{"compound": "a-InGaZnO4 (low density, 5.24 g/cc)", "system": "O atom (bonded to 1 In and 3 Zn; 3.49 Å from the defect) at an O vacancy holding one H (charge -1; as H on metal; the missing O was bonded to 2 In and 2 Zn; nearest metals In at 1.5 Å, In at 2.1 Å, Zn at 2.5 Å, Zn at 2.6 Å and Ga at 3.9 Å)", "method": "r²SCAN", "remark": "not checked against measurements; a learned potential made the glass; metals trap two of the electrons, and in HSE06 such forms are almost never as stable as charge +1; without the cell's charged background, about 0.2 eV higher per unit of positive charge; with the core hole its sign may differ", "O 1s BE shift (initial state only) vs. mean O BE of the defect-free film [eV]": 0.49, "initial-state ΔBE(O 1s) vs. the same atom without the defect [eV]": -0.30}
{"compound": "amorphous InGaZnO_x (In/Ga/Zn molar ratio 2/1/1)", "system": "O atom (bonded to 3 In and 1 Ga; 2.76 Å from the defect) at interstitial H (charge +1; as a hydroxyl; nearest metals In at 2.6 Å, In at 2.8 Å, In at 2.8 Å, In at 3.0 Å and Ga at 3.1 Å)", "method": "r²SCAN", "remark": "not checked against measurements; a learned potential made the glass; without the cell's charged background, about 0.2 eV higher per unit of positive charge; with the core hole its sign may differ", "O 1s BE shift (initial state only) vs. mean O BE of the defect-free film [eV]": 0.20, "initial-state ΔBE(O 1s) vs. the same atom without the defect [eV]": 0.02}
{"compound": "amorphous indium-gallium oxide (3:1 In:Ga)", "system": "O atom (neighbours In at 2.11 Å (which has 6 O), In at 2.12 Å (5 O), In at 2.25 Å (5 O), In at 2.26 Å (6 O)), defect-free, melt-quenched sample 1", "method": "r²SCAN", "remark": "not checked against measurements; a learned potential made the glass", "O 1s BE shift (initial state only) vs. mean O BE of the defect-free film [eV]": 0.35}
{"compound": "amorphous indium-gallium oxide (1:2 In:Ga)", "system": "O atom (bonded to 1 In and 2 Ga; 3.78 Å from the defect) at an O vacancy (charge +2; the missing O was bonded to 1 In and 2 Ga; nearest metals Ga at 1.8 Å, Ga at 2.2 Å, In at 2.7 Å, Ga at 3.5 Å and Ga at 3.5 Å)", "method": "r²SCAN", "remark": "not checked against measurements; a learned potential made the glass; includes a lasting rearrangement of the glass; without the cell's charged background, about 0.2 eV higher per unit of positive charge; with the core hole its sign may differ", "O 1s BE shift (initial state only) vs. mean O BE of the defect-free film [eV]": -0.73, "initial-state ΔBE(O 1s) vs. the same atom without the defect [eV]": 0.16}
{"compound": "amorphous In2O3", "system": "O atom (bonded to 3 In; 2.75 Å from the defect) at an O vacancy holding one H (charge +1; as H on metal; the missing O was bonded to 3 In; nearest metals In at 2.1 Å, In at 2.3 Å, In at 3.1 Å, In at 3.7 Å and In at 3.9 Å)", "method": "r²SCAN", "remark": "not checked against measurements; a learned potential made the glass; includes a lasting rearrangement of the glass; without the cell's charged background, about 0.2 eV higher per unit of positive charge; with the core hole its sign may differ", "O 1s BE shift (initial state only) vs. mean O BE of the defect-free film [eV]": -0.27, "initial-state ΔBE(O 1s) vs. the same atom without the defect [eV]": 0.22}
{"compound": "amorphous InGaZnO_x (In/Ga/Zn molar ratio 4/2/3)", "system": "O atom (bonded to 2 In and 1 Ga; 2.92 Å from the defect) at an O vacancy holding one H (charge +1; as H on metal; the missing O was bonded to 1 In, 1 Ga and 1 Zn; nearest metals Ga at 1.8 Å, In at 2.1 Å, Zn at 2.4 Å, In at 3.2 Å and Zn at 3.3 Å)", "method": "r²SCAN", "remark": "not checked against measurements; a learned potential made the glass; without the cell's charged background, about 0.2 eV higher per unit of positive charge; with the core hole its sign may differ", "O 1s BE shift (initial state only) vs. mean O BE of the defect-free film [eV]": 0.27, "initial-state ΔBE(O 1s) vs. the same atom without the defect [eV]": 0.21}
{"compound": "amorphous InGaZnO_x (In/Ga/Zn molar ratio 2/2/1)", "system": "O atom (bonded to 2 In, 1 Ga and 1 Zn; 3.39 Å from the defect) at interstitial H (charge -1; as H on metal; nearest metals Zn at 1.6 Å, In at 2.1 Å, Ga at 2.7 Å, In at 2.8 Å and In at 3.3 Å)", "method": "r²SCAN", "remark": "not checked against measurements; a learned potential made the glass; usually not the lowest form at this charge; includes a lasting rearrangement of the glass; without the cell's charged background, about 0.2 eV higher per unit of positive charge; with the core hole its sign may differ", "O 1s BE shift (initial state only) vs. mean O BE of the defect-free film [eV]": -0.21, "initial-state ΔBE(O 1s) vs. the same atom without the defect [eV]": -0.15}
{"compound": "amorphous InGaZnO_x (In/Ga/Zn molar ratio 1/1/4)", "system": "O atom (bonded to 1 Ga and 3 Zn; 3.05 Å from the defect) at an O vacancy holding one H (charge +1; as H on metal; the missing O was bonded to 4 Zn; nearest metals Zn at 1.9 Å, Zn at 2.1 Å, Zn at 2.4 Å, Zn at 2.8 Å and Zn at 2.9 Å)", "method": "r²SCAN", "remark": "not checked against measurements; a learned potential made the glass; without the cell's charged background, about 0.2 eV higher per unit of positive charge; with the core hole its sign may differ", "O 1s BE shift (initial state only) vs. mean O BE of the defect-free film [eV]": -0.07, "initial-state ΔBE(O 1s) vs. the same atom without the defect [eV]": 0.05}
{"compound": "amorphous In-Zn oxide (In:Zn = 1:2)", "system": "O atom (bonded to 1 In and 3 Zn; 2.93 Å from the defect) (the higher in shift of 2 such) at an O vacancy holding one H (charge -1; as H on metal; the missing O was bonded to 1 In and 3 Zn; nearest metals In at 1.9 Å, Zn at 1.9 Å, Zn at 2.3 Å, Zn at 2.4 Å and Zn at 3.6 Å)", "method": "r²SCAN", "remark": "not checked against measurements; a learned potential made the glass; it may ionize in a larger cell; metals trap two of the electrons, and in HSE06 such forms are almost never as stable as charge +1; without the cell's charged background, about 0.2 eV higher per unit of positive charge; with the core hole its sign may differ", "O 1s BE shift (initial state only) vs. mean O BE of the defect-free film [eV]": 0.21, "initial-state ΔBE(O 1s) vs. the same atom without the defect [eV]": 0.16}
{"compound": "amorphous In-Ga-Zn oxide (In:Ga:Zn = 2:1:3)", "system": "O atom (bonded to 3 In and 1 Zn; 3.03 Å from the defect) at an O vacancy holding two H (charge 0; as two H on metals; the missing O was bonded to 1 In and 2 Zn; nearest metals Zn at 2.2 Å, In at 2.2 Å, Zn at 2.4 Å, In at 2.9 Å and Zn at 3.2 Å)", "method": "r²SCAN", "remark": "not checked against measurements; a learned potential made the glass; with the core hole its sign may differ", "O 1s BE shift (initial state only) vs. mean O BE of the defect-free film [eV]": 0.11, "initial-state ΔBE(O 1s) vs. the same atom without the defect [eV]": 0.11}
{"compound": "amorphous InGaZnO_x (In/Ga/Zn molar ratio 5/1/3)", "system": "O atom (bonded to 2 In and 2 Zn; to 3 In and 2 Zn without the defect; 2.88 Å from the defect) at an O vacancy holding one H (charge -1; as H on metal; the missing O was bonded to 3 In and 1 Zn; nearest metals In at 1.9 Å, Zn at 2.3 Å, In at 2.3 Å, In at 2.5 Å and In at 3.7 Å)", "method": "r²SCAN", "remark": "not checked against measurements; a learned potential made the glass; it may ionize in a larger cell; metals trap two of the electrons, and in HSE06 such forms are almost never as stable as charge +1; without the cell's charged background, about 0.2 eV higher per unit of positive charge; with the core hole its sign may differ", "O 1s BE shift (initial state only) vs. mean O BE of the defect-free film [eV]": -0.37, "initial-state ΔBE(O 1s) vs. the same atom without the defect [eV]": -0.20}
{"compound": "amorphous Ga-Zn oxide (Ga:Zn = 1:5)", "system": "O atom (bonded to 2 Ga and 2 Zn; 3.46 Å from the defect) at an O vacancy (charge +2; the missing O was bonded to 1 Ga and 2 Zn; nearest metals Zn at 2.0 Å, Ga at 2.0 Å, Zn at 2.5 Å, Zn at 3.2 Å and Ga at 3.2 Å)", "method": "r²SCAN", "remark": "not checked against measurements; a learned potential made the glass; without the cell's charged background, about 0.2 eV higher per unit of positive charge; with the core hole its sign may differ", "O 1s BE shift (initial state only) vs. mean O BE of the defect-free film [eV]": 0.60, "initial-state ΔBE(O 1s) vs. the same atom without the defect [eV]": 0.15}